Computed values

gas-phase dissociative electron attachment e⁻ + Bi(NMe2)3 → Bi(NMe2)2⁻ + NMe2
functional: r2SCAN-D4//ωB97X-D3(BJ)
remark: not checked against measurements
thermochemical threshold energy at 0 K: 0.53 eV

gas-phase dissociative ionization e⁻ + Ir(hfac)(CO) → Ir(CO)⁺ + hfac + 2 e⁻, hfac: hexafluoroacetylacetonato
functional: PBE0-D3(BJ)//ωB97X-D3(BJ)
remark: not checked against measurements
thermochemical threshold energy at 0 K: 12.32 eV

the gas-phase dissociative electron attachment e⁻ + FeBr2 → FeBr + Br⁻
functional: ωB97M-V//ωB97X-D3(BJ)
remark: not checked against measurements; a ground state's spin is unsure
thermochemical threshold energy at 0 K: 0.89 eV

appearance of Br⁺ from gaseous IrClBr3 under electron impact (co-products: IrClBr2 + 2 e⁻)
functional: CCSD(T)//ωB97X-D3(BJ)
remark: not checked against measurements; a ground state's spin is unsure
thermochemical threshold energy at 0 K: 13.39 eV

gas-phase dissociative ionization e⁻ + Ir(hfac)(C2H4)2 → Ir(C2H4)2 + hfac⁺ (rearranged) + 2 e⁻, hfac: hexafluoroacetylacetonato
functional: ωB97M-V//ωB97X-D3(BJ)
remark: not checked against measurements
thermochemical threshold energy at 0 K: 13.98 eV

gas-phase dissociative electron attachment e⁻ + GeH3(vinyl) → GeH2(vinyl)⁻ + H
functional: ωB97M-V//ωB97X-D3(BJ)
remark: not checked against measurements
thermochemical threshold energy at 0 K: 1.91 eV

gas-phase ion-pair formation e⁻ + AlMe(OAc) → Al(OAc)⁺ + CH3⁻ + e⁻
functional: ωB97M-V//ωB97X-D3(BJ)
remark: not checked against measurements
thermochemical threshold energy at 0 K: 9.64 eV

dissociative electron capture by gaseous IrHCl3 to give IrHCl2 + Cl⁻
functional: ωB97M-V//ωB97X-D3(BJ)
remark: not checked against measurements
thermochemical threshold energy at 0 K: -1.25 eV

gas-phase dissociative electron attachment e⁻ + AsH(iPr) → AsH⁻ + iPr
functional: r2SCAN-D4//ωB97X-D3(BJ)
remark: not checked against measurements
thermochemical threshold energy at 0 K: 1.06 eV

gas-phase dissociative electron attachment e⁻ + NEtMe → NEt + CH3⁻, parent molecule: ethylmethylaminyl radical
functional: ωB97M-V//ωB97X-D3(BJ)
remark: not checked against measurements
thermochemical threshold energy at 0 K: 3.09 eV

the gas-phase ion-pair formation e⁻ + CF2ClCF2Cl → CF2ClCFCl⁺ + F⁻ + e⁻, parent molecule: 1,2-dichlorotetrafluoroethane
functional: B2GP-PLYP-D3(BJ)//ωB97X-D3(BJ)
remark: not checked against measurements
thermochemical threshold energy at 0 K: 10.15 eV

CBr(g) + e⁻ → C⁻(g) + Br(g)
functional: r2SCAN-D4//ωB97X-D3(BJ)
remark: not checked against measurements
thermochemical threshold energy at 0 K: 2.11 eV

the gas-phase dissociative ionization e⁻ + Ni(CO)4 → Ni(CO)3⁺ + CO + 2 e⁻
functional: r2SCAN-D4//ωB97X-D3(BJ)
remark: not checked against measurements; the double hybrid and the other functionals disagree
thermochemical threshold energy at 0 K: 10.04 eV

gas-phase dissociative electron attachment e⁻ + RhCp(CO)(py) → Rh(CO)(py) + Cp⁻, py: pyridine
functional: PBE0-D3(BJ)//ωB97X-D3(BJ)
remark: not checked against measurements; an electronic state is unsure
thermochemical threshold energy at 0 K: 1.22 eV

gas-phase dissociative ionization e⁻ + GaCl2(NMe3) → GaCl(NMe3) + Cl⁺ + 2 e⁻
functional: r2SCAN-D4//ωB97X-D3(BJ)
remark: not checked against measurements
thermochemical threshold energy at 0 K: 15.90 eV

the gas-phase ion-pair formation e⁻ + InMe2(tBu) → InMe(tBu)⁺ + CH3⁻ + e⁻
functional: r2SCAN-D4//ωB97X-D3(BJ)
remark: not checked against measurements
thermochemical threshold energy at 0 K: 8.17 eV

the gas-phase dissociative electron attachment e⁻ + Mo(OH) → Mo⁻ + OH
functional: ωB97M-V//ωB97X-D3(BJ)
remark: not checked against measurements
thermochemical threshold energy at 0 K: 3.00 eV

the gas-phase dissociative ionization e⁻ + Ir(Me-amd)(C2H4)2 → Ir(C2H4)2⁺ + Me-amd + 2 e⁻, Me-amd: N,N'-dimethylacetamidinato
functional: ωB97M-V//ωB97X-D3(BJ)
remark: not checked against measurements; a ground state's spin is unsure
thermochemical threshold energy at 0 K: 11.00 eV

the gas-phase dissociative electron attachment e⁻ + InCl2(OH) → InCl(OH) + Cl⁻
functional: CCSD(T)//ωB97X-D3(BJ)
remark: not checked against measurements
thermochemical threshold energy at 0 K: 0.21 eV

formation of the SeOCl⁺/O⁻ ion pair in electron collisions with free SeO2Cl molecules
functional: PBE0-D3(BJ)//ωB97X-D3(BJ)
remark: not checked against measurements
thermochemical threshold energy at 0 K: 10.65 eV

gas-phase dissociative ionization e⁻ + ZnEt(OtBu) → Zn(OtBu) + C2H5⁺ + 2 e⁻
functional: PBE0-D3(BJ)//ωB97X-D3(BJ)
remark: not checked against measurements
thermochemical threshold energy at 0 K: 11.00 eV

gas-phase dissociative electron attachment e⁻ + SiH2(iBu) → SiH(iBu)⁻ + H
functional: ωB97M-V//ωB97X-D3(BJ)
remark: not checked against measurements
thermochemical threshold energy at 0 K: 2.04 eV

formation of the RuOI⁺/I⁻ ion pair in electron collisions with free RuOI2 molecules
functional: B2GP-PLYP-D3(BJ)//ωB97X-D3(BJ)
remark: not checked against measurements; a ground state's spin is unsure
thermochemical threshold energy at 0 K: 8.70 eV

gas-phase dissociative ionization e⁻ + CoMe(CO)2 → Co(CO)2⁺ + CH3 + 2 e⁻
functional: B2GP-PLYP-D3(BJ)//ωB97X-D3(BJ)
remark: not checked against measurements
thermochemical threshold energy at 0 K: 8.68 eV